Computed values

DFT-PBEsol gives Cd3Hg2S5 (Imm2) (remark: doubtful: the gap is so narrow that the bands may be inverted) an electron effective mass of 0.04 m_e.

DFT (LDA) gives Pb4GeSe5 (I4) an electron effective mass of 0.32 m_e.

optB86b-vdW predicts that C2H6N10S2 (P-1) has an electron effective mass of 2.74 m_e.

DFT-r2SCAN predicts that Cs2NbO3F (I4mm) (keeping the Rb2NbO3F lattice) (remark: doubtful) has an electron effective mass of 0.46 m_e.